DFT results

crystal, system, theory, remark, "isotropic hyperfine coupling constant A_iso of the 17O nucleus with the most spin density, charge state -1 [MHz]"
interstitial O near the interface of amorphous Al2O3 on amorphous InGaZnO4, "2.3 Å into the amorphous Al2O3 from interface 1, bonded to 1 Al + 1 In + 1 O at charge +1, bonded to 2 Al + 1 In at charge -2", HSE06, one site in one model; the defect moves or rebonds away from this site; this method missed its lab check, -36.5